{"formula": "elemental silver", "sg": "Fm3̄m", "case": "shear plane (111), shear direction [1̄1̄2], remaining stresses zero", "xc": "DFT (r2SCAN)", "remark": "not checked against measurements; approximate; only a few wavevectors were tested", "ideal strength (true stress, limited by elastic instability) [GPa]": 3.22, "critical engineering shear strain γc for the first lattice instability [%]": 12.8}
{"formula": "ruthenium metal", "sg": "Fm3̄m", "case": "shear plane (111), shear direction [11̄0], remaining stresses zero", "xc": "DFT (r2SCAN)", "remark": "not checked against measurements; approximate; only a few wavevectors were tested", "ideal strength (true stress, limited by phonon instability) [GPa]": 14.7, "critical engineering shear strain γc for the first lattice instability [%]": 9.4}
{"formula": "CdTe", "sg": "F-43m", "case": "in compression along [100], other stresses relaxed", "xc": "DFT (r2SCAN)", "remark": "not checked against measurements; approximate; only a few wavevectors were tested", "ideal strength (true stress, limited by phonon instability) [GPa]": 3.13, "critical engineering compressive strain εc for the first lattice instability [%]": 28.4}
{"formula": "platinum", "sg": "Fm3̄m", "case": "shear plane (110), shear direction [11̄0], remaining stresses zero", "xc": "DFT (r2SCAN)", "remark": "not checked against measurements; a lower, probably false magnetic state was set aside; approximate; only a few wavevectors were tested", "ideal strength (true stress, limited by elastic instability) [GPa]": 1.89, "critical engineering shear strain γc for the first lattice instability [%]": 5.1}
{"formula": "Co", "sg": "Fm-3m", "case": "in tension along [111], other stresses relaxed", "xc": "DFT (PBEsol)", "remark": "not checked against measurements; approximate; only a few wavevectors were tested", "ideal strength (true stress, limited by phonon instability) [GPa]": 29.8, "engineering strain at which the crystal first becomes unstable in tension [%]": 10.3}
{"formula": "GeTe", "sg": "R3m", "case": "polar rhombohedral structure, in biaxial tension in (0001), equal strains in the plane, free along its normal", "xc": "DFT (r2SCAN)", "remark": "not checked against measurements; approximate; only a few wavevectors were tested", "ideal strength (true stress, limited by elastic instability) [GPa]": 2.47, "nominal biaxial strain at the first lattice instability [%]": 2.9}